DFT results

At the r2SCAN+rVV10 level, a free-standing (211) slab of antipolar orthorhombic (Pbca) Hf0.5Zr0.5O2 with 5 cation layers (indices defined for lattice constants 10.0, 5.2, 5.1 Å, hafnium and zirconium occupying alternate planes, double-sided adsorption with 4 H2O per side in a 90 Å² cell) (remark: not checked against measurements) shows a surface stress along the cell's 7.29 Å edge (positive if tensile) of 1.99 N/m, a surface stress perpendicular to the cell's 7.29 Å edge (positive if tensile) of 2.32 N/m and a magnitude of the shear surface stress along the cell's 7.29 Å edge of 0.17 N/m.